{"formula": "AlB3O6", "sg": "P-31m", "xc": "AFQMC on the volume (against r2SCAN+rVV10)", "AFQMC volume correction [%]": 2.0}
{"formula": "GdAuAl2", "sg": "Cmcm", "xc": "r2SCAN", "volume [Å3/atom]": 19.6}
{"formula": "K2FeCl5", "sg": "C2/c", "xc": "r2SCAN+rVV10", "E_f [eV atom⁻¹]": -1.69}
{"formula": "Li3Cr2TcO6", "sg": "C2/m", "xc": "r2SCAN+rVV10", "maximum local moment m_max [Bohr magnetons]": 2.30, "J_s [T]": 0.00, "ferromagnetic stabilization energy relative to the lowest competing magnetic order [meV per magnetic atom]": -140.4}
{"formula": "Na3CoO4", "sg": "Pmn21", "xc": "r2SCAN", "magnetic moment [μ_B/atom]": 0.00}
{"formula": "Ba2AuP", "sg": "Fd-3m", "xc": "r2SCAN", "magnetic moment [μ_B/atom]": 0.00}
{"formula": "CuMg3NiO5", "sg": "Cm", "xc": "r2SCAN+U", "maximum local moment m_max [Bohr magnetons]": 1.65, "J_s [T]": 0.00, "ferromagnetic stabilization energy relative to the lowest competing magnetic order [meV per magnetic atom]": -61}
{"formula": "K2Os3O8", "sg": "C2/m", "xc": "r2SCAN", "E_f [eV atom⁻¹]": -1.30}
{"formula": "Rb2PtP2", "sg": "Cmcm", "xc": "r2SCAN", "volume [Å3/atom]": 29.0}
{"formula": "Cs2KBiF6", "sg": "I4/m", "xc": "r2SCAN", "E_f [eV atom⁻¹]": -2.86}
{"formula": "Zn2BeMoN4", "sg": "I-4", "xc": "G₀W₀@r2SCAN, before the exciton", "theoretical G₀W₀ quasiparticle gap (excitonic effects neglected) [eV]": 3.04}
{"formula": "BaCaTi2O6", "sg": "R3m", "xc": "r2SCAN", "theoretical smallest valence-to-conduction band separation at the same k-point [eV]": 2.77}
{"formula": "lithium rubidium molybdate", "sg": "Cm", "xc": "r2SCAN", "ρ [g/cm^3]": 3.21, "cohesive energy E_c [eV atom⁻¹]": 5.07}
{"formula": "Mg3Cr3V2S8", "sg": "C2", "xc": "r2SCAN", "maximum local moment m_max [Bohr magnetons]": 3.37, "J_s [T]": 0.00, "ferromagnetic stabilization energy relative to the lowest competing magnetic order [meV per magnetic atom]": -114}
{"formula": "SrCuF5", "sg": "C2/c", "xc": "r2SCAN", "ρ [g/cm^3]": 3.82, "ΔE vs. competing phases [meV atom⁻¹]": 12, "cohesive energy E_c [eV atom⁻¹]": 4.20}
{"formula": "Au3In10", "sg": "Pm-3m", "xc": "r2SCAN", "volume [Å3/atom]": 25.2}